| Crystal | Symmetry | Case | Theory | Remark | Formation enthalpy [eV/atom] | experimental value |
|---|---|---|---|---|---|---|
| FePt4Ni4 | I4/mmm | - | WC | doubtful: it includes the strain energy of another functional's geometry | -0.1 | - |
| TiNbMo2N4 | P-6m2 | - | r²SCAN+SOC | - | -1.0 | - |
| AgHg2AlTe4 | I-42m | - | HSE06 | - | -0.4 | - |
| Ba2HfOS3 | Immm | - | r2SCAN | - | -2.6 | - |
| Mg3Zn3SeO5 | R32 | - | PBEsol | - | -1.7 | - |
| CrSi | P4/nmm | - | PBEsol | - | -0.4 | CrSi (P213): formation enthalpy -15 kcal/mol (298 K) |
| Au5Ga2Pb2 | C2/m | - | PBEsol | - | -0.1 | - |
| CaIr2Zn4 | I4/mmm | - | r²SCAN+SOC | doubtful: it includes the strain energy of another functional's geometry | -0.3 | - |
| Rb3BAs2 | C2/c | - | HSE06 | - | -0.4 | - |
| aluminium sulphide (Al2S3) | C2/m | - | LAK | doubtful: it includes the strain energy of another functional's geometry | -1.2 | Al2S3 (P61): formation enthalpy -724 kJ/mol (single crystal, 298 K) |
| YScAl2O6 | Pmn21 | - | r2SCAN | - | -3.6 | - |
| IrGa4Al | I4/mcm | - | HSE06 | - | -0.4 | - |
| Zr2NbVO8F2 | Cm | - | HSE06 | - | -3.1 | - |
| Li2TeI6 | R-3 | free-standing 2D crystal, 1 ML | r²SCAN+rVV10+SOC | - | -0.9 | - |
| V9Ir | C2/m | - | vdW-DF2 | doubtful: it includes the strain energy of another functional's geometry | -0.1 | - |
| Cs2Ni3Te4 | Fmmm | - | WC | doubtful: it includes the strain energy of another functional's geometry | -0.4 | - |
| Sc6AlN7 | I4/mmm | - | WC | doubtful: it includes the strain energy of another functional's geometry | -2.2 | - |
| Ba4Mg3 | I4/mmm | - | PBEsol | - | 0.0 | - |
| Li4Mg2Sn2SeS7 | P1 | - | PBEsol | - | -1.0 | - |
| CaScSe2 | R-3m | - | r2SCAN | - | -2.0 | - |
| Zr10AlSnSb4 | I422 | - | PBEsol | - | -0.7 | - |
| PtCu3Zn | C2/m | - | vdW-DF-C09 | - | -0.2 | - |
| MoRh5Ga4 | P4/mmm | - | PBEsol | - | -0.6 | - |
| Sc2PdCuAl4 | Amm2 | - | MACE-MPA-0 (machine-learned potential) | - | -0.6 | - |
| W7Co6 | R-3m | - | r2SCAN | - | 0.1 | - |
| In2SnSiO6 | P31m | - | r2SCAN | - | -1.9 | - |
| NiPt3Ag5 | Imm2 | - | SevenNet-l3i5 (machine-learned potential) | - | 0.1 | - |
| zeta-niobia | - | - | AM05 | doubtful: it includes the strain energy of another functional's geometry | -2.8 | Nb2O5 (Ta2O5 type): formation enthalpy -1904 kJ/mol (298 K) |
| Ca2HfPbO6 | P2_1/c | - | r²SCAN+rVV10 | doubtful: it includes the strain energy of another functional's geometry | -2.9 | - |
| LaAg5Zn7 | C2 | - | HSE06 | doubtful: it includes the strain energy of another functional's geometry | -0.1 | - |
| Sr2Ca6SiGe3 | Pm | - | r2SCAN | - | -0.7 | - |
| Na2AgBi3ZrS8 | C2/m | - | MACE-MPA-0 (machine-learned potential) | - | -0.8 | - |